- bare Si(100), with buckled dimers (p(2×2)), band of the umbrella of CH3 bonded to C (mixed with the wag of CH2 bonded to C and N; 5 modes per cell) at the reacting site after the step Hf(NEtMe)4 → Hf(NEtMe)3* + NEtMe*, 1.2 nm² cell: r²SCAN+rVV10 (remark: not checked against measurements; this method's intensities are noisy on Si and Ge, and weak ones by twofold or more; the product may have lower forms) out-of-plane IR intensity per cell 16 km/mol
- OH-terminated α-cristobalite SiO2(101) with 4.9 single Si-OH groups per nm², band of the O-H stretch of weakly hydrogen-bonded OH bonded to Si (the lower in wavenumber of 2 such; one mode per cell) at the reacting site before the step O-HfCl3* + NH3 → O-HfCl2(NH2)* + HCl (earlier: HfCl4 binds at O-H and loses Cl as HCl), simulation cell of 1.6 nm²: rev-vdW-DF2 (remark: not checked against measurements) out-of-plane IR intensity per cell 120 km/mol